Q: What does r²SCAN-D4//ωB97X-D3(BJ) give for the gas-phase dissociative ionization e⁻ + Ge(SiMe3)Cl3 → Ge(SiMe3)Cl2 + Cl⁺ + 2 e⁻ (remark: not checked against measurements)?
A: The thermodynamic threshold energy at 0 K is 16.87 eV.

Task: estimate the CCSD(T)//ωB97X-D3(BJ) result for the dissociative attachment of a free electron to C2F5CN (gas phase, products CF2CF2CN⁻ and F) (parent molecule: pentafluoropropionitrile) (remark: not checked against measurements).
Answer: thermodynamic threshold energy at 0 K 2.99 eV